[DFT-r2SCAN] MgF2 in P42/mnm, rutile-type structure, in shear on (001) along [010], other stresses relaxed: effective elastic constant of the slowest sound wave at shear strain γ = 33.2% = 7.1 GPa
[DFT-r2SCAN] cubic AlAs in F-43m, cubic, under a constant hydrostatic tension of 2 GPa, in tension along [111], other stresses relaxed, stress and strain counted from the hydrostatic state: minimum acoustic wave modulus ρv_min² (15% strain in tension) = 8.2 GPa
[DFT-r2SCAN] cubic Al2MgO4 in Fd-3m, cubic, spinel structure, in shear on (111) along [-1-12], other stresses relaxed: effective elastic constant of the slowest sound wave at shear strain γ = 17.5% = 14.7 GPa, effective elastic constant of the slowest sound wave at shear strain γ = 21% = 4.6 GPa
[DFT-r2SCAN] CuPd in Pm-3m, in shear on (110) along [1-11], other stresses relaxed: effective elastic constant of the slowest sound wave at shear strain γ = 3.5% = 13.8 GPa
[DFT-r2SCAN] cubic TaKO3 in Pm-3m, cubic, cubic perovskite structure, in tension along [110], other stresses relaxed (remark: run without spin, though a magnetic state lies lower at the highest stress; past the first instability in r2SCAN): minimum acoustic wave modulus ρv_min² (32.5% strain in tension) = -24.2 GPa
[DFT-PBEsol] cubic FeCo in Pm-3m, cubic, in tension along [100], other stresses relaxed: minimum acoustic wave modulus ρv_min² (10% strain in tension) = 27.6 GPa
[DFT-r2SCAN] cubic BeSe in F-43m, cubic, in shear on (111) along [1-10], other stresses relaxed: effective elastic constant of the slowest sound wave at shear strain γ = 35% = 5.1 GPa
[DFT-r2SCAN] cubic LiF in Fm-3m, cubic, in tension along [100], other stresses relaxed (remark: past the first instability in r2SCAN): minimum acoustic wave modulus ρv_min² (10% strain in tension) = 21.3 GPa, minimum acoustic wave modulus ρv_min² (15% strain in tension) = 5.5 GPa
[DFT-r2SCAN] tetragonal AlTi in P4/mmm, tetragonal, L10 structure, under a constant hydrostatic tension of 2 GPa, in tension along [001], other stresses relaxed, stress and strain counted from the hydrostatic state (remark: past the first instability in r2SCAN): minimum acoustic wave modulus ρv_min² (5% strain in tension) = 21.3 GPa, minimum acoustic wave modulus ρv_min² (7.5% strain in tension) = 14.0 GPa, minimum acoustic wave modulus ρv_min² (12.5% strain in tension) = 6.6 GPa, minimum acoustic wave modulus ρv_min² (20% strain in tension) = -1.7 GPa, minimum acoustic wave modulus ρv_min² (30% strain in tension) = -15.9 GPa
[DFT-r2SCAN] hexagonal BeO in P6_3mc, hexagonal, wurtzite structure, in shear on (0001) along [1-100], other stresses relaxed: effective elastic constant of the slowest sound wave at shear strain γ = 28% = 20.9 GPa
[DFT-r2SCAN] Ti5Si3 in P63/mcm, Mn5Si3-type structure, in shear on (01-10) along [2-1-10], other stresses relaxed (remark: run without spin, though a magnetic state lies lower at the highest stress): effective elastic constant of the slowest sound wave at shear strain γ = 28% = 12.2 GPa
[DFT-r2SCAN] cubic AlP in F-43m, cubic, in shear on (111) along [11-2], other stresses relaxed: effective elastic constant of the slowest sound wave at shear strain γ = 35% = 6.8 GPa